DFT results

With DFT-r2SCAN, we obtain for ScRu₃Ga₂ in P3̄m1, trigonal an elastic constant C11 of 319 GPa, an elastic constant C12 of 145 GPa, an elastic constant C13 of 124 GPa, an elastic constant C33 of 357 GPa, an elastic constant C44 of 75.3 GPa and an elastic constant C14 of -3.1 GPa.

With r2SCAN+rVV10, we obtain for HgCdSe2 in Pmn21 an elastic constant C44 of 20.6 GPa, an elastic constant C55 of 20.6 GPa and an elastic constant C66 of 7.1 GPa.

With DFT-r2SCAN, we obtain for Eu2Si in Pnma an elastic constant C44 of 20.7 GPa, an elastic constant C55 of 21.3 GPa and an elastic constant C66 of 29.4 GPa.

With DFT-r2SCAN, we obtain for Ba2Pt5Au5 in Pmmm an elastic constant C44 of 48.1 GPa, an elastic constant C55 of 40.2 GPa and an elastic constant C66 of 54.0 GPa.

With r2SCAN+rVV10, we obtain for Tb₆Br₇ in C2/m, monoclinic an elastic constant C46 of -2.4 GPa.

With r2SCAN+rVV10, we obtain for AgBi₂O₃F in P2₁/m, monoclinic an elastic constant C44 of 17.8 GPa, an elastic constant C55 of 43.0 GPa, an elastic constant C66 of 23.3 GPa, an elastic constant C15 of -8.7 GPa, an elastic constant C25 of 2.7 GPa and an elastic constant C35 of 2.9 GPa.

Calculations on Sr2LaPd4Ge4 in Immm with DFT-r2SCAN yield an elastic constant C11 of 108 GPa, an elastic constant C12 of 54.6 GPa, an elastic constant C13 of 63.3 GPa, an elastic constant C22 of 139 GPa, an elastic constant C23 of 80.4 GPa and an elastic constant C33 of 149 GPa.

Calculations on Y₄Rh₃Si in Pmm2, orthorhombic with DFT-r2SCAN yield an elastic constant C44 of 46.6 GPa, an elastic constant C55 of 34.7 GPa and an elastic constant C66 of 44.1 GPa.

With DFT-r2SCAN, we obtain for BaAgAl2Sn in I4mm an elastic constant C11 of 87.6 GPa, an elastic constant C12 of 34.1 GPa, an elastic constant C13 of 39.9 GPa, an elastic constant C33 of 76.8 GPa, an elastic constant C44 of 38.6 GPa and an elastic constant C66 of 33.4 GPa.

Calculations on CaZn₂(O₂)(PO₄)₂ in C2/c, monoclinic with DFT-r2SCAN yield an elastic constant C46 of -3.1 GPa.

Calculations on NbVNi in Amm2, orthorhombic with DFT-r2SCAN yield an elastic constant C44 of 81.3 GPa, an elastic constant C55 of 75.7 GPa and an elastic constant C66 of 81.2 GPa.

With DFT-r2SCAN, we obtain for Ba₂CrN₃ in P1̄, triclinic an elastic constant C45 of -0.3 GPa, an elastic constant C46 of 1.7 GPa and an elastic constant C56 of -3.3 GPa.

Calculations on La₂GaAl₃ in Fmmm, orthorhombic with DFT-r2SCAN yield an elastic constant C44 of 52.7 GPa, an elastic constant C55 of 58.3 GPa and an elastic constant C66 of 52.8 GPa.

Calculations on RbCuNb₃Cl₉ in P1̄, triclinic with DFT-r2SCAN yield an elastic constant C45 of 2.8 GPa, an elastic constant C46 of -1.0 GPa and an elastic constant C56 of 1.3 GPa.

Calculations on Y6PTe5 in C2/m with r2SCAN+rVV10 yield an elastic constant C11 of 110 GPa, an elastic constant C12 of 38.1 GPa, an elastic constant C13 of 50.7 GPa, an elastic constant C22 of 108 GPa, an elastic constant C23 of 50.3 GPa and an elastic constant C33 of 95.6 GPa.

Calculations on La₂Pd₂O₇ in Fd3̄m, cubic with DFT-r2SCAN yield an elastic constant C11 of 259 GPa, an elastic constant C12 of 137 GPa and an elastic constant C44 of 91.3 GPa.

With DFT-r2SCAN, we obtain for Lu2Ti2O7 in C2/m an elastic constant C44 of 46.7 GPa, an elastic constant C55 of 57.8 GPa, an elastic constant C66 of 47.0 GPa, an elastic constant C15 of -3.8 GPa, an elastic constant C25 of 29.4 GPa and an elastic constant C35 of -0.2 GPa.

With DFT-r2SCAN, we obtain for Ca₄SeS₃ in P2/c, monoclinic an elastic constant C46 of 9.2 GPa.

With DFT-r2SCAN, we obtain for Gd₂Mn₃Sb₄S₁₂ in P1̄, triclinic an elastic constant C45 of -4.2 GPa, an elastic constant C46 of -2.6 GPa and an elastic constant C56 of 0.5 GPa.

Calculations on Sc₃In₃ZrSe₈ in R3̄m, rhombohedral with r2SCAN+rVV10 yield an elastic constant C11 of 88.0 GPa, an elastic constant C12 of 21.6 GPa, an elastic constant C13 of 19.4 GPa, an elastic constant C33 of 66.2 GPa, an elastic constant C44 of 24.8 GPa and an elastic constant C14 of -8.6 GPa.

Calculations on La3FeC4 in C2/m with DFT-r2SCAN yield an elastic constant C11 of 237 GPa, an elastic constant C12 of 33.8 GPa, an elastic constant C13 of 77.0 GPa, an elastic constant C22 of 132 GPa, an elastic constant C23 of 61.0 GPa and an elastic constant C33 of 119 GPa.

With DFT-r2SCAN, we obtain for SrLaZn₄ in Imm2, orthorhombic an elastic constant C11 of 102 GPa, an elastic constant C12 of 26.6 GPa, an elastic constant C13 of 40.6 GPa, an elastic constant C22 of 56.9 GPa, an elastic constant C23 of 21.8 GPa and an elastic constant C33 of 60.3 GPa.

Calculations on MgV₅O₁₂ in P1, triclinic with r2SCAN+U yield an elastic constant C45 of 3.0 GPa, an elastic constant C46 of 3.9 GPa and an elastic constant C56 of 3.3 GPa.

With DFT-r2SCAN, we obtain for ScMgAgAl in F4̄3m, cubic an elastic constant C11 of 95.7 GPa, an elastic constant C12 of 65.6 GPa and an elastic constant C44 of 65.7 GPa.